First-principles data

formula & space group & method & remark & result \\
\hline
Hg$_2$Cd$_2$MgO$_5$ & P1, #1 & LDA & doubtful: the cell and its end members may not have kept one structure & energy of mixing from MgCd4O5 and MgHg4O5 in the I-4 structure -2.003 meV/atom \\
Ti$_2$Hg$_3$Cs$_2$S$_8$ & P$\bar{1}$, #2 & HSE06 & without LO-TO splitting & highest zone-center phonon 453 cm-1 \\